An O atom (neighbours Ga at 1.85 Å (which has 4 O), Ga at 1.95 Å (5 O), In at 2.13 Å (3 O); 2.87 Å from the defect) at an O vacancy (charge +1; the missing O was bonded to 1 In and 2 Ga; nearest metals In at 2.1 Å, Ga at 2.2 Å, Ga at 2.4 Å, Ga at 2.8 Å and Ga at 2.8 Å) in a-InGaO (In:Ga = 1:5) was studied in DFT-r2SCAN (remark: a learned potential made the glass; this form is never the stable one in HSE06), where its local s spin magnetization inside the PAW sphere equals 0.013 electrons and its np↑ − np↓ within the atomic PAW sphere equals 0.067 electrons.